Computed values

bare Ir(111), B atom (bonded to 3 Cl, and to Ir of the surface) of intact adsorbed BCl3, coverage 0.98 per nm²
functional: r2SCAN ΔSCF on r2SCAN+rVV10 geometries
remark: its lab check passed, but had no case like this; at best metastable, as a reacted form is lower
B 1s core-electron binding energy (CEBE) from E_F on a scale anchored to one measured line: 190.79 eV

CH3-terminated Si(111) (one CH3 per surface Si atom), B atom (in BF2; bonded to 2 F, and to C of the surface) of reacted BF3 (split into CH3BF2 (with CH3 from the slab, with no bond to the surface) and F (on Si)), θ = 0.87 nm⁻²
functional: HSE06 ΔSCF on r2SCAN+rVV10 geometries
remark: its lab check passed, but had no case like this; other products may be lower; less sure, as electrons probably drifted into a level that the hole pulls down
B 1s core-level binding energy (CLBE, from the surface's pre-adsorption vacuum level, aligned to one measured peak): 198.14 eV

hydroxylated α-Al2O3(0001) termination with 15.3 μ-OH/nm², B atom (bonded to 3 H, and to O of the surface) of intact adsorbed BH3, θ = 0.73 nm⁻²
functional: PBEsol ΔSCF on r2SCAN+rVV10 geometries
remark: its lab check passed, but had no case like this
B 1s core-level binding energy (CLBE, from the surface's pre-adsorption vacuum level, aligned to one measured peak): 193.46 eV

non-crystalline SiO2 carrying 4.1 OH per nm² of surface, B atom (in BCl; bonded to Cl, and to 2 O of the surface) of the adsorbed product of the step O-H* + O-BCl2* → (O)2BCl* + HCl (earlier: BCl3 binds at O-H and loses Cl as HCl), θ = 0.69 nm⁻²
functional: r2SCAN ΔSCF on r2SCAN+rVV10 geometries
remark: its lab check passed, but had no case like this; one small patch, and a learned potential made the glass; the surface is metastable, as it has a lower form; the product may have lower forms
B 1s core-level binding energy (CLBE, from the surface's pre-adsorption vacuum level, aligned to one measured peak): 199.15 eV

clean RuAl(110), B atom (bonded to 3 C, and to 2 Ru of the surface) of intact adsorbed BMe3, θ = 1.00 nm⁻²
functional: r2SCAN ΔSCF on r2SCAN+rVV10 geometries
remark: its lab check passed, but had no case like this
B 1s core-electron binding energy (CEBE) from E_F on a scale anchored to one measured line: 188.51 eV

clean Ru(0001), B atom (in B2H5; bonded to 3 H and B, and to 2 Ru of the surface) of reacted B2H6 (split into B2H5 (on Ru) and H (on Ru)), θ = 0.99 nm⁻²
functional: PBEsol ΔSCF on r2SCAN+rVV10 geometries
remark: its lab check passed, but had no case like this; other products may be lower
B 1s core-electron binding energy (CEBE) from E_F on a scale anchored to one measured line: 189.21 eV